Calculations on monoclinic Cs2Au2Se3 (C2/c) with HSE06 yield a computed bandgap of 2.1 eV.
With r²SCAN, we obtain for cubic MnPd3S4 (P-43n) a site magnetic moment (max.) of 4.12 μB, a J_s of 0.00 T, an absolute spin polarisation at the Fermi level of 0.0 % and an energy advantage of parallel spin alignment over the best alternative arrangement of -45 meV per magnetic atom.